At the r2SCAN meta-GGA level, an In atom (bonded to 5 O; to 6 O without the defect; 2.51 Å from the defect) at an O vacancy (charge 0; the missing O was bonded to 2 In and 1 Ga; nearest metals Ga at 1.5 Å, In at 1.7 Å, In at 2.5 Å, Ga at 2.8 Å and Zn at 3.1 Å) in amorphous In-Ga-Zn oxide (In:Ga:Zn = 2:3:1) (remark: not checked against measurements; a learned potential made the glass; with the core hole its sign may differ) shows an In 1s binding energy shift in the initial-state approximation, relative to the In mean in the pristine film of -0.02 eV and a defect-induced initial-state shift in the In 1s binding energy of the same atom of 0.16 eV.
At the r2SCAN with HSE06 band edges level, interstitial F in ZrSiO4 [I41/amd] (remark: a lower state may be missing; such peaks were too low in GaN) shows an emission peak energy for radiative electron capture in charge state 0 of 2.73 eV.